DFT results

Calculations on cubic Laves phase HfZn2 with PBEsol yield a DOS within ~0.2 eV of E_F of 1.163 states/eV per atom.
Calculations on CoNiSi4 (P4/mmm) (biaxial ε_∥ = -3%, (001) plane) with WC yield a DOS within ~0.2 eV of E_F of 0.180 states/eV per atom.